[r2SCAN] Au4Pd2Ba3 [C2/m, no. 12]: Fermi-level density of states = 0.33 per eV per atom